First-principles data

We ran r2SCANh on cubic NbLuBa2O6 [Fm-3m] and found that its heat of formation is -3.42 eV per atom.

We ran DFT-HSE06 on orthorhombic CaLi2Ge [Pnma] and found that its heat of formation is -0.48 eV per atom.

When monoclinic YLu4La3O12 [Pm] is calculated with DFT-r2SCAN, the heat of formation is -3.78 eV per atom.

When ThBC [I41/amd] is calculated with DFT-r2SCAN, the heat of formation is -0.53 eV per atom.

We ran DFT-PBEsol on triclinic SnGa2BaSe6 [P1] and found that its heat of formation is -0.82 eV per atom.

We ran DFT-r2SCAN on monoclinic PdCu3O4 [C2/c] and found that its heat of formation is -0.73 eV per atom.

We ran DFT-r2SCAN on monoclinic TiTe2O6 [P2_1] and found that its heat of formation is -1.81 eV per atom.

When LiScPdSn [F-43m] is calculated with DFT-PBE, the heat of formation is -0.79 eV per atom.

When tetragonal CaBeF4 (calcium tetrafluoroberyllate) [I4_1/amd] is calculated with DFT-PBE, the heat of formation is -3.61 eV per atom.

We ran r2SCAN+rVV10 on tetragonal TaCs2OI5 [I4mm] and found that its heat of formation is -1.45 eV per atom.

When monoclinic AuPbF8 [C2/m] is calculated with DFT-r2SCAN, the heat of formation is -1.48 eV per atom.

When monoclinic Li4Co3O10P2 [C2] is calculated with r2SCAN+U, the heat of formation is -2.12 eV per atom.

When BiSbTeSe2 [R3m] is calculated with r2SCAN+D4, the heat of formation is -0.27 eV per atom.

When triclinic Mn5Br4Cl8 [P1] is calculated with r2SCAN+rVV10, the heat of formation is -1.37 eV per atom.

We ran DFT-r2SCAN on tetragonal Zn2ScSi2 [I4/mmm] (no spin) and found that its heat of formation is -0.22 eV per atom.

We ran DFT-r2SCAN on tetragonal TlIO4 (thallium metaperiodate) [I4_1/a] and found that its heat of formation is -0.36 eV per atom.

We ran DFT-r2SCAN on triclinic Cu11Cs14O13 [P1] and found that its heat of formation is -1.06 eV per atom.

We ran DFT-PBE on tetragonal USc2O6 [P4_2/mnm] and found that its heat of formation is -3.35 eV per atom.

When CsKSr2Cl6 [Immm] is calculated with DFT-r2SCAN, the heat of formation is -2.60 eV per atom.

When cubic SnIrMg2 [F-43m] is calculated with DFT-PBE, the heat of formation is -0.21 eV per atom.

When Sr3Cd2Zn4Ga6 [I4/mmm] is calculated with DFT-r2SCAN, the heat of formation is -0.41 eV per atom.

We ran DFT-PBE on alpha-copper indium selenide and found that its heat of formation is -0.44 eV per atom. Measurements on CuInSe2 (I-42d) find a formation enthalpy of -200 kJ/mol.

When hexagonal HfCo2Si [P6_3/mmc] is calculated with r2SCAN+rVV10, the heat of formation is -0.52 eV per atom.

When rhombohedral LuRbTeS [R3m] is calculated with r2SCAN+rVV10, the heat of formation is -1.80 eV per atom.

We ran DFT-r2SCAN on NiTlBi3 [P63/mmc] and found that its heat of formation is 0.10 eV per atom.

We ran DFT-r2SCAN on rhombohedral AlAuHf [R3m] and found that its heat of formation is -0.56 eV per atom.

We ran DFT-HSE06 on orthorhombic LaLiGe [Pnma] and found that its heat of formation is -0.78 eV per atom.

When Mn [Cmcm] is calculated with DFT-r2SCAN, the heat of formation is 0.00 eV per atom. Measurements on Mn (β, P4332) find a formation enthalpy of 2 kJ/mol (298 K).

When monoclinic Rb2SiTe2S [C2/m] is calculated with DFT-r2SCAN, the heat of formation is -0.96 eV per atom.

We ran DFT-PBE on monoclinic AlYB2O6 [C2/c] and found that its heat of formation is -2.86 eV per atom.

We ran DFT-r2SCAN on tetragonal ULuO4 [I4_1/amd] and found that its heat of formation is -3.72 eV per atom.

We ran r2SCAN+rVV10 on ZrNF [P-3m1] and found that its heat of formation is -2.74 eV per atom.